{"compound": "fluorite-type PbO₂", "method": "PBEsol+D3(BJ)", "formation energy from the elements [eV atom⁻¹]": -0.90, "observed": "PbO2 (plattnerite, P42/mnm): formation enthalpy = -277.4 kJ/mol (298.15 K)"}
{"compound": "Pd₃Ba₂As₃", "space_group": "Immm", "method": "HSE06", "formation energy from the elements [eV atom⁻¹]": -1.01}
{"compound": "MnRbCsCl₄Br₂", "space_group": "I4̄m2", "method": "HSE06", "formation energy from the elements [eV atom⁻¹]": -1.45}
{"compound": "Sb₄Se₃Te₃", "space_group": "R3̄m", "method": "SevenNet-0 (machine-learned potential)", "remark": "doubtful: it includes the strain energy of another functional's geometry", "formation energy from the elements [eV atom⁻¹]": -0.21}
{"compound": "Pt₄Nb₃TaSi₄", "space_group": "Pm", "method": "PET-OMat-S (machine-learned potential)", "formation energy from the elements [eV atom⁻¹]": -0.81}
{"compound": "KB₃S₅", "space_group": "P1", "method": "HSE06", "formation energy from the elements [eV atom⁻¹]": -0.70}
{"compound": "Cs6AgAuS2", "space_group": "P-6m2", "method": "PBEsol", "formation energy from the elements [eV atom⁻¹]": -0.50}
{"compound": "Cu₂LaAsP", "space_group": "Cmmm", "method": "PBEsol", "formation energy from the elements [eV atom⁻¹]": -0.74}
{"compound": "MnCs₃Cl₅", "space_group": "I4/mcm", "method": "HSE06", "formation energy from the elements [eV atom⁻¹]": -1.99}
{"compound": "Cu₆MnMo", "space_group": "P6̄m2", "method": "N12", "remark": "not the ground state; doubtful: it includes the strain energy of another functional's geometry", "formation energy from the elements [eV atom⁻¹]": 0.30}
{"compound": "Hg₂Mg₂Se₃S", "space_group": "Pm", "method": "HSE06", "formation energy from the elements [eV atom⁻¹]": -0.85}
{"compound": "Pb₄SiGe₃", "space_group": "R3m", "method": "SCAN", "formation energy from the elements [eV atom⁻¹]": 0.31}
{"compound": "Zn₃Cd₃S₄Se₂", "space_group": "C2/m", "method": "PBEsol+D3", "formation energy from the elements [eV atom⁻¹]": -0.67}
{"compound": "ZnAu₃V₂", "space_group": "P4/mmm", "method": "PET-OMat-S (machine-learned potential)", "remark": "not the ground state", "formation energy from the elements [eV atom⁻¹]": -0.04}
{"compound": "Zr₂YN₃", "space_group": "I4/mmm", "method": "PET-OMAD-S (machine-learned potential)", "formation energy from the elements [eV atom⁻¹]": -1.93}
{"compound": "C4H6N2S2Pb", "space_group": "Pmmn", "method": "SevenNet-0+D3(BJ) (machine-learned potential)", "formation energy from the elements [eV atom⁻¹]": 0.00}
{"compound": "Na2Zn7Al", "space_group": "P-4m2", "method": "SevenNet-0 (machine-learned potential)", "formation energy from the elements [eV atom⁻¹]": -0.01}
{"compound": "GeC", "space_group": "R3m", "method": "r²SCAN", "formation energy from the elements [eV atom⁻¹]": 0.31}
{"compound": "NbMo4Co", "space_group": "F-43m", "method": "HSE06", "remark": "not the ground state; doubtful", "formation energy from the elements [eV atom⁻¹]": 0.33}
{"compound": "Pt3Au2Ga2", "space_group": "R-3m", "method": "HSE06", "formation energy from the elements [eV atom⁻¹]": -0.44}
{"compound": "Al₆CuNiPt₂", "space_group": "Amm2", "method": "PBEsol", "formation energy from the elements [eV atom⁻¹]": -0.58}
{"compound": "Au₃ZrS₄", "space_group": "P4̄3m", "method": "PET-OMat-S (machine-learned potential)", "formation energy from the elements [eV atom⁻¹]": -0.46}
{"compound": "Pb₄O₂TeSe", "space_group": "Amm2", "method": "LDA", "remark": "doubtful: it includes the strain energy of another functional's geometry", "formation energy from the elements [eV atom⁻¹]": -0.67}
{"compound": "C₈H₈OSe₂", "space_group": "P1̄", "method": "r2SCAN+rVV10", "remark": "doubtful: it includes the strain energy of another functional's geometry", "formation energy from the elements [eV atom⁻¹]": -0.10}
{"compound": "PbAg2AlSe4", "space_group": "I222", "method": "PBEsol", "formation energy from the elements [eV atom⁻¹]": -0.38}
{"compound": "Al₂PtIrMg₄", "space_group": "P6̄m2", "method": "PBEsol", "formation energy from the elements [eV atom⁻¹]": -0.59}
{"compound": "PtNiAl2", "space_group": "Fm-3m", "method": "r²SCAN", "formation energy from the elements [eV atom⁻¹]": -0.87}
{"compound": "LiHfRhGe", "space_group": "F-43m", "method": "r²SCAN", "formation energy from the elements [eV atom⁻¹]": -0.77}
{"compound": "Mo₂PbMgO₈", "space_group": "I4̄", "method": "revTPSS", "remark": "doubtful: it includes the strain energy of another functional's geometry", "formation energy from the elements [eV atom⁻¹]": -1.90}
{"compound": "Ga₇P₂As₂Sb₃", "space_group": "R3m", "method": "PBEsol", "formation energy from the elements [eV atom⁻¹]": -0.20}
{"compound": "Ge7Si", "space_group": "P-43m", "method": "PBEsol", "formation energy from the elements [eV atom⁻¹]": 0.01}
{"compound": "Al₂In₄NAs₅", "space_group": "Pm", "method": "MACE-MPA-0 (machine-learned potential)", "formation energy from the elements [eV atom⁻¹]": -0.20}